WTe3O12 in P2
functional: r2SCAN
C11: 89.5 GPa
C12: 53.9 GPa
C13: 25.6 GPa
C22: 198 GPa
C23: 103 GPa
C33: 199 GPa

La2InSi2 in P4/mbm
functional: r2SCAN
DOS at E_F: 0.45 per eV per atom